Computed values

Task: estimate the GGA-PBEsol result for Rh₂PdSn(100) surface (space group I4/mmm, no. 139) (6.1 Å film).
Answer: work function Φ 4.84 eV

Task: estimate the HSE06 result for a slab model of the (100) surface of LaAu₃Al₃ (about 9 Å thick (on the ordered crystal's own axes), with Ga for the outermost Al).
Answer: work function Φ 4.00 eV